We ran r²SCAN+U on NaSrMnRuO6 (space group P1) and found that its calculated band gap is 0.00 eV.